cubic O₇Pd₂Y₂ [Fd-3m] by r2SCAN => net magnetic moment 0.00 μB per atom
triclinic ordered Zr₀.₇₅Ti₀.₂₅NbO₃N [P1] by HSE06 => net magnetic moment 0.00 μB per atom
cubic CoGeTa [F-43m] by r2SCAN => net magnetic moment 0.00 μB per atom
rhombohedral AsBaSr₂ [R-3m] by r2SCAN+rVV10 => net magnetic moment 0.25 μB per atom
tetragonal Pd₂S [P4/mmm] by r2SCAN => net magnetic moment 0.00 μB per atom
tetragonal Be₅Cu₂Ni₅Zn₂ [P4/mmm] by r2SCAN => net magnetic moment 0.00 μB per atom
inverse perovskite GeOSr₃ [Pnma] by r2SCAN+rVV10 => net magnetic moment 0.00 μB per atom
cubic Co₂NbSn [Fm-3m] by r2SCAN => net magnetic moment 0.75 μB per atom [observed: saturation moment per atom 0.172 μB]
cubic Cd₆Cu₇ [I-43m] by r2SCAN => net magnetic moment 0.00 μB per atom
rhombohedral O₈Pd₃Sr₂ [R-3m] by HSE06 => net magnetic moment 0.00 μB per atom
hexagonal F₂Sr [P6₃/mmc] by HSE06+D3 => net magnetic moment 0.00 μB per atom
orthorhombic InLaSe₂ [Amm2] by r2SCAN+rVV10 => net magnetic moment 0.00 μB per atom